Computed values

spinel zinc gallate (No. 227), titanium atom occupying a zinc lattice site (Ti_Zn), 1 in 4 by PBEsol => substitution energy -0.41 eV